r2SCAN run on GaN (gallium nitride), complex formed by a substitutional P impurity at the N site and the H interstitial, charge +1, Cs symmetry (remark: the structure may be metastable in r2SCAN) finished: H-N bond distance at the defect site = 1.022 angstrom, net μ_spin = 0 Bohr magnetons